According to r2SCAN+rVV10, C4H5N3S in P21/c has a principal EFG component V$_{zz}$ at the S site of -20.8 ×10²¹ V/m², a S quadrupolar asymmetry parameter η$_Q$ of 0.89, a magnitude of e²qQ/h at the S site of 34.9 MHz and a max. NQR freq. (S) of 19.6 MHz.

According to DFT-r2SCAN, tetragonal Ga$_2$Ir$_4$NiMg in #123 has a shear modulus of 114 GPa, a Young's modulus of 295 GPa, a Poisson coefficient of 0.29, a ρ of 15.1 g/cm³, a bulk modulus of 232 GPa and a universal elastic anisotropy (A$_U$) of 0.27.

At the DFT-r2SCAN level, Y3ONSe2 in C2/m shows an electron density-of-states effective mass of 1.9 mₑ, a N$_C$ (300 K) of 6.4e+19 cm⁻³, an energy difference between the first and second conduction bands of 0.08 eV, a valence-band hole effective mass of 1.2 mₑ, a hole DOS mass m$_{dh}$ of 1.7 mₑ and a VB effective density of states at 300 K of 5.7e+19 cm⁻³.

According to r2SCAN+rVV10, triclinic C$_{26}$H$_{22}$CuN$_4$O$_{10}$ in #2 has a volume per atom of 9.6 Å^3/atom.

According to DFT-r2SCAN, tetragonal Ti$_2$Mg in #139 has a color coordinate L* of 82, an a* of -1, a color parameter b* of -4 and a C* (CIELAB color) of 5.

According to DFT-r2SCAN, HfTiCAs in P63mc has a N(E$_F$) with SOC of 0.62 per eV per atom.

According to DFT-r2SCAN, tetragonal Pd$_5$TaMg$_4$ in #123 has a ρλ along the worst axis of 13.3 ×10⁻¹⁶ Ω m².

At the r2SCAN + spin-orbit coupling level, tetragonal CuVSb in #129 shows an orbital magnetic moment of vanadium with spins along c of -0.023 μ_B and a vanadium orbital moment m$_{orb}$ for S ∥ a of -0.016 μ_B.

At the r2SCAN+rVV10 level, orthorhombic TaTe$_5$ in #63 shows a ρλ along the worst axis of 252 ×10⁻¹⁶ Ω m².

According to r2SCAN shifted to the HSE06 gap + spin-orbit coupling, monoclinic PbCa$_3$Br$_6$Cl$_2$ in #12 has a refractive index in the long-wavelength limit of 1.90, an ε$_{inf}$ of 3.59, an index of refraction at 589 nm of 1.96, a long-wavelength birefringence of 0.042, a Δn at 589 nm of 0.047 and a constringence of 20.

At the DFT-r2SCAN level, hexagonal In$_{12}$Ag$_7$Ba$_2$ in #174 shows a volume per atom of 24.5 Å^3/atom.

According to r2SCAN+U, monoclinic RhCo$_3$Cs$_2$F$_{12}$ in #12 has a Rh local moment of -0.04 μ_B.